Computed values

Formula  Functional  Remark  Result
cubic BeS(110) on an antifluorite K₂Te(110) substrate  r2SCAN+rVV10 with HSE06 band edges  -  band offset VBM(film) − VBM(substrate) -0.983 eV; band offset CBM(film) − CBM(substrate) 0.314 eV
Pt(111)/GeS monolayer junction  r2SCAN+rVV10 with HSE06 band edges  the sheet didn't stay whole; this method failed a lab check: a barrier's change between two contacts, against spectra  n-type Schottky barrier 1.19 eV; p-type Schottky barrier 1.21 eV
bcc Nb(110)/trigonal MgO₂H₂(0001) stack, lattice match 2  r2SCAN+rVV10  -  minimum interfacial distance 2.30 angstrom; interface dipole potential step ΔV 3.42 eV
tetragonal CdZnTe₂(100) [zincblende (110)] on a cubic SrTiO₃(110) substrate  r2SCAN+rVV10 with HSE06 band edges  -  band offset VBM(film) − VBM(substrate) 2.37 eV; band offset CBM(film) − CBM(substrate) 0.561 eV